Calculations on cubic BaSi₂ ((111) in-plane biaxial strain of +1%) with DFT (LDA) yield a softest optical mode frequency at q = 0 (negative if unstable) of 53.36 cm^-1.
With DFT-PBEsol, we obtain for Mn₂CoIn [F4̄3m, no. 216] ((111) in-plane biaxial strain of -1%) (remark: not the ground state) a softest optical mode frequency at q = 0 (negative if unstable) of 153.7 cm^-1.